Simulation summary

* C<sub>4</sub>Si<sub>3</sub>Zr (R3m, #160): DFT (PBEsol) lowest zone-center optical phonon frequency (negative if imaginary) 48.09 cm-1